Computed values

Rh2CuIn in P4/mmm, No. 123
functional: r2SCAN
electric field gradient Vzz at Rh: 1.11 ×10²¹ V/m²
ηQ(Rh): 0.00
electric field gradient Vzz at Cu: 2.21 ×10²¹ V/m²
ηQ(Cu): 0.00
magnitude of e²qQ/h at the Cu site: 11.7 MHz
maximum copper nuclear quadrupole resonance (NQR) frequency: 5.87 MHz

Ca10(PO4)6Se in P-3, No. 147
functional: r2SCAN
electric field gradient Vzz at P: -0.76 ×10²¹ V/m²
ηQ(P): 0.60
electric field gradient Vzz at Se: 10.7 ×10²¹ V/m²
ηQ(Se): 0.00

ScZr2Bi in Cmcm
functional: r2SCAN
electric field gradient Vzz at Sc: -3.03 ×10²¹ V/m²
ηQ(Sc): 0.04
magnitude of e²qQ/h at the Sc site: 16.1 MHz
maximum scandium nuclear quadrupole resonance (NQR) frequency: 3.45 MHz
electric field gradient Vzz at Bi: 0.58 ×10²¹ V/m²
ηQ(Bi): 0.50

barium yttrium tantalate (Ba2YTaO6) in Fm-3m, No. 225
functional: r2SCAN
electric field gradient Vzz at Ba: 0.00 ×10²¹ V/m²
electric field gradient Vzz at Y: 0.00 ×10²¹ V/m²
electric field gradient Vzz at Ta: 0.00 ×10²¹ V/m²
electric field gradient Vzz at O: -0.89 ×10²¹ V/m²
ηQ(O): 0.00
magnitude of e²qQ/h at the O site: 0.550 MHz

Yb3Ni in Pnma, No. 62
functional: r2SCAN
electric field gradient Vzz at Ni: 2.98 ×10²¹ V/m²
ηQ(Ni): 0.93
magnitude of e²qQ/h at the Ni site: 11.7 MHz
maximum nickel nuclear quadrupole resonance (NQR) frequency: 6.63 MHz

Pt8In2As in P4/mmm, No. 123
functional: r2SCAN
electric field gradient Vzz at In: -0.05 ×10²¹ V/m²
ηQ(In): 0.00
magnitude of e²qQ/h at the In site: 0.958 MHz
maximum indium nuclear quadrupole resonance (NQR) frequency: 0.160 MHz
electric field gradient Vzz at As: 2.38 ×10²¹ V/m²
ηQ(As): 0.00

Li2Sr2UTe5 in C2/m, No. 12
functional: r²SCAN+rVV10
electric field gradient Vzz at Li: 0.078 ×10²¹ V/m²
ηQ(Li): 0.80
magnitude of e²qQ/h at the Li site: 0.076 MHz
maximum lithium nuclear quadrupole resonance (NQR) frequency: 0.042 MHz
electric field gradient Vzz at Sr: 2.74 ×10²¹ V/m²
ηQ(Sr): 0.39

V2CSe in P63/mmc, No. 194
functional: r2SCAN
electric field gradient Vzz at V: 2.25 ×10²¹ V/m²
ηQ(V): 0.00
magnitude of e²qQ/h at the V site: 2.83 MHz
maximum vanadium nuclear quadrupole resonance (NQR) frequency: 0.606 MHz
electric field gradient Vzz at C: 0.38 ×10²¹ V/m²
ηQ(C): 0.00

Ac2MnCrO6 in Cmmm, No. 65
functional: r²SCAN+U
electric field gradient Vzz at Mn: -4.52 ×10²¹ V/m²
ηQ(Mn): 0.69
magnitude of e²qQ/h at the Mn site: 36.1 MHz
maximum manganese nuclear quadrupole resonance (NQR) frequency: 10.0 MHz
electric field gradient Vzz at Cr: -2.25 ×10²¹ V/m²
ηQ(Cr): 0.76

Bi2MnGeS6 in R3, No. 146
functional: r2SCAN
electric field gradient Vzz at Mn: 1.24 ×10²¹ V/m²
ηQ(Mn): 0.25
magnitude of e²qQ/h at the Mn site: 9.87 MHz
maximum manganese nuclear quadrupole resonance (NQR) frequency: 2.92 MHz
electric field gradient Vzz at Ge: 0.64 ×10²¹ V/m²
ηQ(Ge): 0.48

SrCaZn in P4/nmm, No. 129
functional: r2SCAN
electric field gradient Vzz at Sr: -0.84 ×10²¹ V/m²
ηQ(Sr): 0.00
magnitude of e²qQ/h at the Sr site: 6.21 MHz
maximum strontium nuclear quadrupole resonance (NQR) frequency: 1.04 MHz
electric field gradient Vzz at Ca: 0.80 ×10²¹ V/m²
ηQ(Ca): 0.00

Ag2GaAl2 in P-3m1
functional: r2SCAN
electric field gradient Vzz at Ga: -2.81 ×10²¹ V/m²
ηQ(Ga): 0.00
magnitude of e²qQ/h at the Ga site: 11.6 MHz
maximum gallium nuclear quadrupole resonance (NQR) frequency: 5.80 MHz
electric field gradient Vzz at Al: -1.08 ×10²¹ V/m²
ηQ(Al): 0.00